Simulation summary

Task: estimate the PBEsol result for AlInSb2 (space group P3m1, trigonal).
Answer: density 5.512 g/cm³, mean distance to the nearest neighbour 2.741 Å, lattice constant a 4.280 Å, lattice constant c 21.95 Å and mean distance from the Sb site to its first shell of neighbours 2.813 Å

Q: What does PBEsol give for GaAlNSb (space group P3m1)?
A: The density is 5.387 g/cm³, the mean distance to the nearest neighbour is 2.111 Å, the lattice constant a is 3.125 Å, the lattice constant c is 8.474 Å and the mean distance from the N site to its 4 nearest neighbours is 1.926 Å.

Task: estimate the PBEsol result for CuAuO2 (space group R-3m, rhombohedral).
Answer: density 8.499 g/cm³, mean distance to the nearest neighbour 1.901 Å, lattice constant a 3.497 Å, lattice constant c 16.18 Å and mean distance from the Au site to its 6 nearest neighbours 2.210 Å

Task: estimate the PBE result for MgCd5O6 (space group Cm, monoclinic).
Answer: density 5.840 g/cm³, mean distance to the nearest neighbour 2.147 Å, lattice constant a 18.88 Å, lattice constant b 3.588 Å, lattice constant c 5.728 Å and β of the conventional cell 90.22 °